When gaseous HfF2Cl2 (name: dichlorodifluorohafnium) is calculated with ωB97M-V without VV10//ωB97X-D3(BJ) (remark: not checked against measurements), the isotropic static electronic polarizability is 9.46 Å3.
We ran PBEsol ΔSCF on r2SCAN+rVV10 geometries on a C atom (bonded to 3 H and Ga; one of 3 alike) of intact adsorbed GaMe3 on β-Si3N4(0001) with 6.0 NH2 and 6.0 NH per nm² (coverage 0.67 per nm²) (remark: its lab check passed, but had no case like this) and found that its carbon 1s ionisation energy referred to the adsorbate-free surface's vacuum level after calibration against a single measured line is 287.27 eV.
When the reaction O-H* + Ru(EtCp)2 → O-Ru(EtCp)* + EtCpH (Ru(EtCp)2 = bis(ethylcyclopentadienyl)ruthenium) at a full inhibitor layer of 3-hexyne (bound by hexyne + H* → C6H11*; 2.5 per nm²), less one molecule per cell, on a-HfO2 with an OH site density of 6.7 sites/nm² (A = 1.19 nm² per cell) is calculated with HSE06-D3(BJ)//r2SCAN+rVV10 (remark: not checked against measurements; crowded by its periodic images; from a constrained structure, not a true saddle; one patch of a glass that a learned potential made), the activation barrier from the adsorbed state is 2.69 eV.
When the gas-phase dissociative ionization e⁻ + InH2(OSiMe3) → InH2⁺ + OSiMe3 + 2 e⁻ is calculated with PBE0-D3(BJ)//ωB97X-D3(BJ) (remark: not checked against measurements), the thermochemical onset at 0 K is 10.64 eV.
When the reaction Al-O + NH3 → Al-NH2 + H-O of one molecule with one Al-O bond in HfAl2O5 with an amorphous structure (at a 1.79 Å scissile bond chosen as representative, where the attacked aluminum has 4 O ligands and the leaving oxygen binds 1 Al and 2 Hf at 120° and 128° to the bond) is calculated with PBE0-D3(BJ) on r2SCAN+rVV10 geometries (remark: a learned potential made the glass; the attacked bond doesn't fully break), the calculated cell bandgap at the Γ point after the reaction is 6.33 eV.
When ScPt2Si (No. 63) (geometry optimized at the r²SCAN level, axis convention a < c < b) is calculated with PBEsol + Boltzmann transport with a constant mean free path (remark: the same calculation in r2SCAN missed its lab check; a component's sign depends on the scattering that is assumed; so anisotropic that a polycrystal's value can lie far from the mean), the initial slope dρ_H/dB of the ordinary Hall resistivity for B ∥ a at 295 K (negative if electron-like) is -6.00 ×10⁻¹⁰ m³/C, the low-field Hall coefficient R0 for H ∥ b at T = 295 K is 2.32 ×10⁻¹⁰ m³/C, the 295 K low-field ordinary Hall coefficient (B along c, electrons negative, holes positive) is 2.91 ×10⁻¹⁰ m³/C and the orientationally averaged weak-field ordinary Hall coefficient at 295 K is -0.256 ×10⁻¹⁰ m³/C.
We ran HSE06 (partly with r2SCAN force constants) + T-matrix and Boltzmann transport on Li in an interstitial position in monoclinic gallia (charge state +1, free-carrier scattering neglected, defect concentration 1 × 10²⁰ cm⁻³, directionally averaged) (remark: the same calculation in r2SCAN missed its lab check on dopants that give free carriers; the defect's scattering is probably a little low) and found that its phononic thermal conductivity kph at 200 K is 22.8 W m-1 K-1, its phononic thermal conductivity kph at 400 K is 10.7 W m-1 K-1 and its phononic thermal conductivity kph at 600 K is 7.14 W m-1 K-1.
When Mo(321) with adsorbed cyclo-CH2CH2CH2CH2CH2CH is calculated with r2SCAN+rVV10//rev-vdW-DF2 (remark: the same calculation in rev-vdW-DF2 missed its lab check), the formation energy (reference species: CH4(g), H2(g)) is 3.47 eV.
We ran DFT-r2SCAN on an O atom (bonded to 1 In, 2 Ga and 1 Zn; 2.93 Å from the defect) at an O vacancy (charge 0; the missing O was bonded to 1 In, 1 Ga and 1 Zn; nearest metals Ga at 1.4 Å, Zn at 1.6 Å, In at 2.4 Å, Ga at 3.1 Å and In at 3.4 Å) in amorphous mixed oxide of indium, gallium and zinc in the atomic proportions 1:3:2 (remark: not checked against measurements; a learned potential made the glass; with the core hole its sign may differ) and found that its O 1s XPS binding energy shift (initial-state approximation) referenced to the mean of all O sites in the defect-free film is 0.06 eV and its initial-state contribution to the O 1s binding energy shift, referenced to the same atom with no defect present is 0.10 eV.
We ran r2SCAN with HSE06 band edges on interstitial Al in diamond cubic Si (Fd-3m) (in the growth that favours it most, with chemical potentials relative to the elements of 0 eV for Al) (remark: a lower state may be missing; not checked against measurements) and found that its E_f(q = +2, EF = E_VBM) is 1.98 eV, its E_f(q = +1, EF = E_VBM) is 2.22 eV and its defect formation energy E^f for a mid-gap Fermi level is 2.79 eV.
We ran optB88-vdW//r2SCAN+rVV10 on the reaction SiPh(OMe)3 → C9H13O3Si* + H* (by C-H scission; SiPh(OMe)3 = trimethoxy(phenyl)silane) on clean W(110) (A = 1.13 nm² per cell) (remark: r2SCAN+rVV10 missed its lab check on barriers; crowded by its periodic images) and found that its activation barrier from the adsorbed state is 0.91 eV and its ETS relative to the separated reactants is -2.85 eV.
When wurtzite AlN with Hf on 4.17% of the cation sites and C on 4.17% of the anion sites (stress-free, one quasi-random Al46Hf2C2N46 cell) is calculated with DFT-PBEsol (remark: the same calculation in r2SCAN+rVV10 missed its lab check), the squared thickness-mode coupling factor k_t² is 11.0 %.
We ran scalar-relativistic ωB97M-V on the P + Cs system (two neutral atoms in free space) (lowest-energy state found, with respect to the isolated atoms) (remark: not checked against measurements) and found that its interatomic potential energy U(r) at r = 2 Å is 2.246 eV, its interatomic potential energy U(r) at r = 2.2 Å is 0.528 eV, its interatomic potential energy U(r) at r = 2.4 Å is -0.198 eV and its interatomic potential energy U(r) at r = 2.6 Å is -0.834 eV.
When an In atom (neighbours O at 2.04, 2.06 and 2.10 Å; H at 1.75 Å; nearest metal Zn at 2.97 Å; 1.75 Å from the defect) at interstitial H (charge -1; as H on metal; nearest metals In at 1.7 Å, In at 1.9 Å, In at 2.7 Å, In at 2.8 Å and In at 3.4 Å) in amorphous InZnO_x (In/Zn = 1/1) is calculated with DFT-r2SCAN (remark: not checked against measurements; a learned potential made the glass; usually not the lowest form at this charge; without the cell's charged background, about 0.2 eV higher per unit of positive charge; with the core hole its sign may differ), the In 1s XPS binding energy shift (initial-state approximation) referenced to the mean of all In sites in the defect-free film is 0.59 eV and the initial-state contribution to the In 1s binding energy shift, referenced to the same atom with no defect present is 0.21 eV.
We ran transition-state theory on rev-vdW-DF2//r2SCAN+rVV10 on MoO2Cl2 adsorbed on a full inhibitor layer of bis(dimethylamino)dimethylsilane (bound by SiMe2(NMe2)2 + H* → SiC4H12N* + C2H7N; 0.7 per nm²) on methyl-functionalized amorphous SiO2 (model of SiOCH) with 2.8 Si-CH3/nm² and 1.4 OH/nm² (lateral cell area 1.45 nm², under 10 Pa of gas) (remark: not checked against measurements; one patch of a glass that a learned potential made; the slab may have a lower form; with estimated vibrations) and found that its lg θeq for molecular adsorption at 400 °C, with no reactions considered is -10.1.
We ran ωB97M-V//ωB97X-D3(BJ) (ωB97X-V for some structures) on the gas-phase ligand-exchange reaction WCl6 + BH3 → WHCl5 + BH2Cl (remark: not checked against measurements; one step's saddle wasn't found in DFT) and found that its TS enthalpy at 298 K relative to separated reactants (singlet pathway, step 1 of 2) is 17.6 kJ/mol.
When the reaction CH2N* → CH2* + N* on Si-terminated CoSi2(111) is calculated with RPBE//rev-vdW-DF2, the intrinsic activation energy of the surface step, from the adsorbed reactant is 2.00 eV.
When zinc blende AlN doped with 83.3% Ga on the cation sites (cell and ions relaxed to zero stress, single Ga40Al8N48 SQS cell) is calculated with HSE06 on r2SCAN+rVV10 geometries (remark: not checked against measurements), the valence band offset relative to the wurtzite phase (anion-aligned) is 0.01 eV and the CBM relative to wurtzite CBM (aligned at the anions) is -0.19 eV.
We ran r2SCAN+rVV10 on the reaction RuO4 → RuO3* + O* at a full inhibitor layer of acetic acid (bound by AcOH → C2H3O2* + ½ H2; 6.7 per nm²), less one molecule per cell, on clean Cu(111) (A = 1.48 nm² per cell) (remark: the inhibitors move aside, over an unknown barrier) and found that its transition-state Ru–O distance (reacting atoms) is 2.78 Å, its transition-state Ru–Cu distance (reacting atoms) is 2.84 Å and its transition-state O–Cu distance (reacting atoms) is 1.90 Å.
When Ni on Si's site in 4H-SiC (P63mc) (4H polytype, charge -1, spin 3/2, on the hexagonal site of Si, about C3v symmetry, nucleus: Si with 4 C at 1.85 to 1.90 Å, 3.08 Å from the atom with the most spin, mean of 3 alike) is calculated with DFT-HSE06 (remark: the isotropic part lacks core polarization), the eigenvalue of A(²⁹Si) closest to zero is -0.17 MHz, the ²⁹Si hyperfine parameter A2 (principal values ordered by magnitude) is 0.46 MHz and the ²⁹Si principal hyperfine coupling constant of largest magnitude is -1.43 MHz.
When a Cl atom (in ClH2Si; bonded to Si, and to Al of the surface) of reacted SiH2Cl2 (split into ClH2Si (on Al and N) and Cl (on Al)) on bare AlN(10-10) (coverage 1.08 per nm²) is calculated with r2SCAN ΔSCF on r2SCAN+rVV10 geometries (remark: its lab check passed, but had no case like this; other products may be lower), the chlorine 2p3/2 ionisation energy referred to the adsorbate-free surface's vacuum level after calibration against a single measured line is 205.02 eV.
When the reaction Ru(cymene)* → Ru* + cymene* on Ru(10-15) (cymene: p-cymene) is calculated with harmonic transition-state theory on optB88-vdW//rev-vdW-DF2 (remark: the same calculation in rev-vdW-DF2 missed its lab check on barriers; DFT didn't follow the whole path; an earlier saddle may be higher), the log10 k_fwd (s⁻¹) at 200 °C is 1.3, the log10 k_fwd (s⁻¹) at 300 °C is 3.5, the log10 k_fwd (s⁻¹) at 400 °C is 5.0 and the log10 of the backward rate constant in site⁻¹ s⁻¹ at 300 °C and unit coverages is 5.0.
We ran rev-vdW-DF2 on CH3F/RuAl(110), clean surface (molecular adsorbate, areal density 1.00 nm⁻²) (remark: the same calculation in r2SCAN+rVV10 missed its lab check) and found that its adsorption energy, defined as E(adsorbate/surface) − E(surface) − E(free adsorbate) is -0.28 eV.
When the reaction Zr* + 4 F* + HBr(g) → Zr vacancy + ZrF3Br(g) + HF(g) at a top Zr atom (originally bonded to 6 F) on β-ZrF4 (-111) surface (surface area of 1.80 nm² per cell) is calculated with ωB97M-V//r2SCAN+rVV10 (remark: r2SCAN+rVV10 missed its lab check on which materials etch), the ΔE_overall per atom removed is 2.95 eV.
When an O atom (bonded to C; accepting 2 H bonds from O) of intact adsorbed CF3COOH on hydroxylated α-Al2O3(0001), with 15.3 bridging OH per nm² (coverage 0.73 per nm²) is calculated with r2SCAN ΔSCF on r2SCAN+rVV10 geometries (remark: not checked against measurements; partly dissociated, with a bond stretched by over 18%), the chemical shift ΔEb of the oxygen 1s binding energy relative to oxygen bonded to carbon in CF3COOH vapour is -2.77 eV, the initial-state contribution to the O 1s core-level shift relative to O bonded to C in gas-phase CF3COOH is -1.51 eV and the final-state term of ΔBE(O 1s) vs. gas-phase CF3COOH (reference O bonded to C) is -1.26 eV.
We ran DFT-r2SCAN on P-doped Si3Ge (P-4m2, 1.56% of Ge sites substituted, 1.9×10²⁰ cm⁻³) (ordered alloy, neutral dopants in a periodic supercell, undoped r2SCAN lattice parameters, without SOC) (remark: not checked against measurements) and found that its calculated forbidden energy gap of the dopant-free host is 0.553 eV.
When Al(CH3CH(CH2)CH3)(CH2CHCH2) adsorbed on Al/Ir-terminated IrAl(110) is calculated with rev-vdW-DF2 (remark: this method missed its lab check), the formation energy referenced to solid Al and gas-phase CH4 and H2 is 2.96 eV.
When an O atom (neighbours Zn at 1.91 Å (which has 4 O), Zn at 1.93 Å (4 O), In at 2.12 Å (5 O); H at 2.28 Å; 2.28 Å from the defect) at interstitial H (charge 0; as H on metal; nearest metals Zn at 1.7 Å, In at 2.4 Å, Ga at 2.5 Å, Ga at 2.6 Å and In at 3.0 Å) in amorphous InGaZnO4 (cooled at 3 K/ps) is calculated with HSE06 on r2SCAN geometries (remark: a learned potential made the glass; this form is never the stable one in HSE06), the contact hyperfine parameter for O-17 is -37.0 MHz, the principal ¹⁷O hyperfine coupling constant of smallest magnitude is -4.0 MHz, the principal ¹⁷O hyperfine coupling constant of intermediate magnitude is -4.0 MHz and the principal value of A(¹⁷O) with the largest magnitude is -102 MHz.
We ran ωB97M-V/SMD//B3LYP-D4 with no outer waters on the aqueous conversion of [In(C3H7NO2)(OH)(H2O)4]²⁺ (octahedral, singlet, ligand bound by 1 carboxyl O, protonated at amine N) to [In(C3H7NO2)(OH)(H2O)3]²⁺ (octahedral, singlet, ligand bound by 2 carboxyl O, protonated at amine N) (balanced by liquid water; ligand, in any protonation state: β-alaninate) (remark: not checked against measurements) and found that its standard Gibbs energy difference (products − reactants) at 25 °C is 1.2 kJ/mol.
We ran HSE06 on r2SCAN geometries on an H atom (neighbours Ga at 1.79 Å (which has 4 O), Ga at 1.79 Å (4 O); nearest O at 2.49 and 2.50 Å) at an O vacancy holding one H (charge +1; as H on metal; the missing O was bonded to 3 Ga; nearest metals Ga at 1.8 Å, Ga at 2.0 Å, Ga at 2.3 Å, Zn at 3.2 Å and Ga at 3.3 Å) in amorphous GaZnO_x (Ga/Zn = 2/1) (remark: such values missed their lab check, which had only other elements; a learned potential made the glass) and found that its quadrupolar coupling C_Q(²H) is 0.057 MHz and its asymmetry parameter of the nuclear quadrupole interaction is 0.29.
When LaPd2In (No. 194) (r2SCAN-optimized geometry) is calculated with PBEsol + Boltzmann transport with a constant mean free path (remark: the same calculation in r2SCAN missed its lab check), the effective carrier density derived from the magnitude of the averaged Hall coefficient at 295 K is 3.52 ×10²² cm⁻³ and the Hall mobility at 295 K divided by the mean free path in nm is 1.24 cm² V⁻¹ s⁻¹.
When one Rh atom on unsupported monolayer h-BN with a hole formed by removing one N and its three neighbours, its 6 rim atoms each bonded to one H is calculated with r2SCAN+rVV10 (remark: not checked against measurements), the through-plane migration barrier across the sheet from the landing site is 0.41 eV and the Eb for penetration through the sheet, from the most stable site is 0.47 eV.